Calculated properties

- a (001) superlattice of perovskite SrTiO3 and CaTiO3, 1 and 3 cation planes in turn, stress-free, space group Pmc21, pseudocubic axes a ≤ b: PBEsol (remark: not checked against measurements) lattice constant a 3.834 Å, unit-cell dimension b 3.834 Å, unit cell parameter c 3.819 Å, volume per formula unit 56.14 Å³, average cation–anion–cation bond angle between linked octahedra 157.0 °, maximum deviation of the cell angles from 90° 0.7 °
- rocksalt Al₀.₇₅Sc₀.₂₅N co-doped with 2.08% Hf on the cation sublattice and 2.08% C on the anion sublattice, stress-free, one quasi-random Al35Sc12HfCN47 cell: LDA (remark: not checked against measurements) a 4.154 Å
- rock salt ZnO with In on 12.5% of the cation sites and compensating vacancies on 6.25% of the cation sites, stress-free, one quasi-random Zn39In6O48 cell: r2SCAN (remark: not checked against measurements) a 4.321 Å
- held-flat layered hexagonal Al₀.₇₅Sc₀.₂₅N with 6.25% O substituting on the anion sublattice and 2.08% charge-compensating vacancies on the cation sublattice, clamped to the wurtzite phase's (0001) plane at -2% biaxial strain, one quasi-random Al35Sc12N45O3 cell: r2SCAN+rVV10 (remark: not checked against measurements) a 3.157 Å, c lattice parameter 4.580 Å
- ruthenium monosilicide (#221), under a constant hydrostatic tension of 2 GPa: RPBE lattice constant a 2.957 Å [experimental value: RuSi (α, CsCl type, Pm-3m) at ambient pressure: a = 2.9 Å]
- rock salt GaN with Cr on 16.7% of the cation sites, stress-free, one quasi-random Ga40Cr8N48 cell: r2SCAN+rVV10 (remark: not checked against measurements; an electronic state is unsure) a 4.204 Å
- CoTi (#221): r2SCAN (remark: run without spin, though r2SCAN and PBEsol would make the crystal ferromagnetic) lattice constant a 2.954 Å [experimental value: a = 2.994 Å (bcc, 298 K)]
- zinc blende ZnS with Cd on 25% of the cation sites, stress-free, one quasi-random Zn36Cd12S48 cell: r2SCAN+rVV10 (remark: not checked against measurements) a 5.486 Å
- w-ZnO with 8.33% In and 4.17% compensating vacancies on the cation sublattice, stress-free, one quasi-random Zn42In4O48 cell: LDA (remark: not checked against measurements) a 3.228 Å, c lattice parameter 5.129 Å
- layered hexagonal (held flat) AlN with Mg on 8.33% of the cation sites and Ti on 8.33% of the cation sites, clamped to the wurtzite phase's (0001) plane at +2% biaxial strain, one quasi-random Al40Mg4Ti4N48 cell: LDA (remark: not checked against measurements) a 3.193 Å, c lattice parameter 4.265 Å
- rutile TiO2 with 2 Al for Ti and 1 O vacancy in 8 formula units, lowest arrangement found, (110) film clamped to the lattice of SnO2, space group P1, the ideal rutile cell's axes a ≤ b: PBEsol (remark: not checked against measurements; the film keeps a shear from its dopants' order) lattice constant a 4.486 Å, unit-cell dimension b 4.590 Å, unit cell parameter c 3.212 Å
- rutile TiO2 with 2 Al for Ti and 1 O vacancy in 8 formula units, lowest arrangement found, (101) film clamped to the lattice of IrO2, space group P1, the ideal rutile cell's axes: PBEsol (remark: not checked against measurements; the film keeps a shear from its dopants' order) lattice constant a 4.598 Å, unit-cell dimension b 4.473 Å, unit cell parameter c 2.954 Å
- palladium silicide (#189), Fe2P-type structure: r2SCAN lattice constant a 6.476 Å, unit-cell parameter c 3.498 Å [experimental value: a = 6.497 Å (Fe2P type (C22), Pd-rich limit)]
- TiAl3 (I4/mmm), D022 structure: RPBE lattice constant a 3.872 Å, unit-cell parameter c 8.676 Å
- polar Pca2₁ phase of Hf₀.₅Zr₀.₅O₂ with 6.25 cat.% Sr and 12.5 cat.% Ta, stress-free, one quasi-random Hf13Zr13Ta4Sr2O64 cell: r2SCAN (remark: not checked against measurements) a 5.285 Å, cell length b 5.063 Å, c lattice parameter 5.118 Å
- AlN with dual cation substitution by Ca (8.33%) and Ti (8.33%) in the layered-hexagonal (h-BN-type) phase, layers held planar, clamped to the wurtzite phase's (0001) plane at +3% biaxial strain, one quasi-random Al40Ca4Ti4N48 cell: r2SCAN+rVV10 (remark: not checked against measurements) a 3.275 Å, c lattice parameter 4.332 Å
- Ca-doped zinc-blende Zn₀.₆₇Mg₀.₃₃O (16.7% of cations replaced), stress-free, one quasi-random Zn24Mg16Ca8O48 cell: LDA (remark: not checked against measurements) a 4.592 Å
- AlN with dual cation substitution by Sr (8.33%) and Si (8.33%) in the layered-hexagonal (h-BN-type) phase, layers held planar, stress-free, one quasi-random Al40Sr4Si4N48 cell: PBEsol (remark: not checked against measurements) a 3.374 Å, c lattice parameter 4.246 Å
- AlN with dual cation substitution by Li (8.33%) and Ta (8.33%) in the layered-hexagonal (h-BN-type) phase, layers held planar, stress-free, one quasi-random Al40Li4Ta4N48 cell: LDA (remark: not checked against measurements) a 3.309 Å, c lattice parameter 4.174 Å
- BaZrO₃ (perovskite, 8 f.u.) with Ta-for-Zr substitution (×2) and Ba vacancy (×1), lowest arrangement found, stress-free, space group R-3m, pseudocubic axes a ≤ b ≤ c: r2SCAN+rVV10 (remark: not checked against measurements) lattice constant a 4.149 Å, unit-cell dimension b 4.149 Å, unit cell parameter c 4.149 Å, volume per formula unit 71.42 Å³, average cation–anion–cation bond angle between linked octahedra 175.0 °, maximum deviation of the cell angles from 90° 0.2 °
- gallium(III) oxide (#167), corundum-type structure: RPBE lattice constant a 5.102 Å, unit-cell parameter c 13.761 Å [experimental value: a = 4.979, c = 13.429 Å (α (corundum type), 297 K, X-ray diffraction)]
- Ga-doped zinc-blende ZnO (12.5% of cation sites) with 6.25% compensating cation vacancies, stress-free, one quasi-random Zn39Ga6O48 cell: PBEsol a 4.543 Å
- GaN with dual cation substitution by Mg (8.33%) and Hf (8.33%) in the layered-hexagonal (h-BN-type) phase, layers held planar, clamped to the wurtzite phase's (0001) plane at +2% biaxial strain, one quasi-random Ga40Mg4Hf4N48 cell: r2SCAN (remark: not checked against measurements) a 3.300 Å, c lattice parameter 4.826 Å
- layered hexagonal (held flat) ZnO with Li on 8.33% of the cation sites and B on 8.33% of the cation sites, stress-free, one quasi-random Zn40Li4B4O48 cell: LDA (remark: not checked against measurements) a 3.319 Å, c lattice parameter 4.417 Å